Simulation summary

1. bare (-111)-oriented monoclinic HfO₂ surface, one impact of a neutral 50 eV Ar atom, off-normal angle 30°, line of incidence missing Hf at 1.2 Å below the top by 0.55 Å and O at 0.6 Å below the top by 1.68 Å, substrate at 0 K: r2SCAN molecular dynamics (remark: one trajectory, not a mean) E_kin of the remaining atoms at the final time step (323 fs) 7.39 eV, change in potential energy ΔU at the end of the trajectory, t = 323 fs 12.60 eV, energy dissipated by the damping representing the surrounding solid by the end of the 323 fs run 6.75 eV